Compound; Theory; ΔE_f [eV/atom]
multilayer Ti₃C₂ MXene; DFT (r2SCAN); -0.86